Q: What does LDA give for LiRhS₂ (lithium rhodium sulfide) in P3̄m1 ([0001], [11̄00] shear strain component = +4.5%)?
A: The energy relative to the unstrained cell is 3.439 meV/atom and the shear stress is 1.622 GPa.

Task: estimate the r²SCAN result for Rb₂PdH₆ (rubidium palladium hydride) in Fm3̄m (-0.8% strain applied along the [110] axis).
Answer: energy relative to the unstrained cell 0.068 meV/atom and uniaxial stress, positive in tension -0.159 GPa

Task: estimate the LDA result for AlBiO3 in C2/m (-1% biaxial strain in the (001) plane).
Answer: energy relative to the unstrained cell 1.201 meV/atom and mean in-plane stress, positive in tension -1.600 GPa

Task: estimate the r²SCAN result for CdHgS2 in I-42d (+1.5% biaxial strain in the (100) plane).
Answer: energy relative to the unstrained cell 1.488 meV/atom and mean in-plane stress, positive in tension 0.612 GPa

Task: estimate the r²SCAN result for half-Heusler TiPdGe (-1.5% equibiaxial strain in (110)).
Answer: energy relative to the unstrained cell 6.698 meV/atom and mean in-plane stress, positive in tension -4.067 GPa

Q: What does MACE-MPA-0 (machine-learned potential) give for BeCdO₂ (beryllium cadmium oxide) in I4̄2d (-2% strain applied along the [100] axis)?
A: The energy relative to the unstrained cell is 1.695 meV/atom and the uniaxial stress, positive in tension is -2.452 GPa.

Q: What does r2SCAN+SOC give for CrB-type YGe in Cmcm (under uniaxial strain of -3.6% in the [100] direction, other dimensions fixed) (remark: doubtful)?
A: The energy relative to the unstrained cell is 15.56 meV/atom.

Task: estimate the PET-OMAD-S (machine-learned potential) result for Ba₂ScSbO₆ in Fm3̄m (+2.25% equibiaxial strain in (001)).
Answer: energy relative to the unstrained cell 11.81 meV/atom and mean in-plane stress, positive in tension 5.834 GPa

Q: What does optB88-vdW give for AlBAs₂ in P4̄m2 (ε_biax = +1.5% in the (001) plane, all other strains zero)?
A: The energy relative to the unstrained cell is 5.019 meV/atom and the mean in-plane stress, positive in tension is 2.789 GPa.

Task: estimate the MACE-MPA-0 (machine-learned potential) result for TiAs in P-6m2 (-1% biaxial strain in the (0001) plane).
Answer: energy relative to the unstrained cell 1.107 meV/atom and mean in-plane stress, positive in tension -1.034 GPa

Q: What does GGA-PBEsol give for MgCdSn₂P₂As₂ in P1 (-1.5% strain applied along the [100] axis)?
A: The energy relative to the unstrained cell is 0.800 meV/atom and the uniaxial stress, positive in tension is -0.637 GPa.

Task: estimate the PET-OMat-S (machine-learned potential) result for ZrHfNbN₃ (zirconium hafnium niobium nitride) in P3m1 (-0.75% equibiaxial strain in (0001)).
Answer: energy relative to the unstrained cell 1.296 meV/atom and mean in-plane stress, positive in tension -2.337 GPa

Q: What does r2SCAN+rVV10 give for In₅As₃SO₂ in Pmm2 (+1.6% strain applied along the [100] axis)?
A: The energy relative to the unstrained cell is 1.575 meV/atom and the uniaxial stress, positive in tension is 1.218 GPa.

Q: What does r²SCAN give for MgO₂ (magnesium oxide) in Pa3̄ (+1.5% strain applied along the [001] axis)?
A: The energy relative to the unstrained cell is 1.479 meV/atom and the uniaxial stress, positive in tension is 3.316 GPa.

Task: estimate the PBEsol+D3(BJ) result for wurtzite ZnTe (+1% equibiaxial strain in (112̄0)).
Answer: energy relative to the unstrained cell 1.512 meV/atom and mean in-plane stress, positive in tension 0.870 GPa

Task: estimate the GGA-PBEsol result for Ir₃Ga₂Al intermetallic in P4/mmm (-0.75% equibiaxial strain in (001)).
Answer: energy relative to the unstrained cell 1.424 meV/atom and mean in-plane stress, positive in tension -0.860 GPa

Task: estimate the SevenNet-l3i5 (machine-learned potential) result for Ga₂SiSe in I4̄2d (-0.5% equibiaxial strain in (100)).
Answer: energy relative to the unstrained cell 0.252 meV/atom and mean in-plane stress, positive in tension -0.334 GPa

Task: estimate the GGA-PBEsol result for MgAl2O4 spinel in Fd-3m (-4.5% uniaxial strain along [111]).
Answer: energy relative to the unstrained cell 21.59 meV/atom and uniaxial stress, positive in tension -15.77 GPa

Q: What does r²SCAN give for Sr₂AlNbO₆ (strontium aluminum niobium oxide) in Fm3̄m (+1% equibiaxial strain in (110))?
A: The energy relative to the unstrained cell is 2.793 meV/atom and the mean in-plane stress, positive in tension is 3.726 GPa.

Q: What does r²SCAN give for YSc₂InN₄ (yttrium scandium indium nitride) in I4/mmm (+1% strain applied along the [110] axis)?
A: The energy relative to the unstrained cell is 1.123 meV/atom and the uniaxial stress, positive in tension is 3.039 GPa.

Q: What does r2SCAN+rVV10 give for GeAs₂Te₄ in R3̄m (under uniaxial strain of -3.6% in the [11̄00] direction, other dimensions fixed)?
A: The energy relative to the unstrained cell is 12.14 meV/atom and the uniaxial stress, positive in tension is -4.022 GPa.

Q: What does rVV10 give for AgNCO in Cmcm (ε_biax = +1.6% in the (010) plane, all other strains zero)?
A: The energy relative to the unstrained cell is 1.118 meV/atom and the mean in-plane stress, positive in tension is 0.693 GPa.

Task: estimate the GGA-PBEsol result for K₂Cd₂OSe₂ in C2/m (+1.5% equibiaxial strain in (010)).
Answer: energy relative to the unstrained cell 1.791 meV/atom and mean in-plane stress, positive in tension 0.757 GPa

Q: What does CHGNet 0.3.0 (machine-learned potential) give for SnSi₇ (tin silicide) in P3m1 (-0.8% strain applied along the [11̄00] axis)?
A: The energy relative to the unstrained cell is 0.153 meV/atom and the uniaxial stress, positive in tension is -0.295 GPa.

Q: What does r²SCAN give for pyrochlore Lu₂Ti₂O₇ (-0.5% equibiaxial strain in (001))?
A: The energy relative to the unstrained cell is 0.755 meV/atom and the mean in-plane stress, positive in tension is -2.145 GPa.

Task: estimate the r²SCAN result for Sr₅MgS₆ (strontium magnesium sulfide) in C2/m (under uniaxial strain of +2.4% in the [010] direction, other dimensions fixed).
Answer: energy relative to the unstrained cell 4.392 meV/atom and uniaxial stress, positive in tension 2.197 GPa

Task: estimate the GGA-PBEsol result for zinc-blende SiGe in F-43m (+1.2% uniaxial strain along [001]).
Answer: energy relative to the unstrained cell 1.057 meV/atom and uniaxial stress, positive in tension 1.317 GPa

Q: What does SevenNet-l3i5+D3(BJ) (machine-learned potential) give for HfS₂ (hafnium sulfide) in R3̄m (-1% strain applied along the [0001] axis)?
A: The energy relative to the unstrained cell is 0.366 meV/atom and the uniaxial stress, positive in tension is -0.534 GPa.

Task: estimate the r²SCAN result for NbVO5 in Ama2 (+2.4% biaxial strain in the (001) plane).
Answer: energy relative to the unstrained cell 3.953 meV/atom and mean in-plane stress, positive in tension 1.338 GPa

Task: estimate the PET-OMat-S (machine-learned potential) result for BaIrNiCu in R3m (+1.6% biaxial strain in the (0001) plane).
Answer: energy relative to the unstrained cell 8.318 meV/atom and mean in-plane stress, positive in tension 3.835 GPa

Q: What does PET-OMat-S (machine-learned potential) give for Ti₄MoWAl₆ intermetallic in C2/m (-0.8% strain applied along the [010] axis)?
A: The energy relative to the unstrained cell is 0.449 meV/atom and the uniaxial stress, positive in tension is -1.106 GPa.

Q: What does PET-OMat-S (machine-learned potential) give for NaGaO₂ (sodium gallium oxide) in R3̄m (+3% equibiaxial strain in (0001))?
A: The energy relative to the unstrained cell is 18.20 meV/atom and the mean in-plane stress, positive in tension is 8.704 GPa.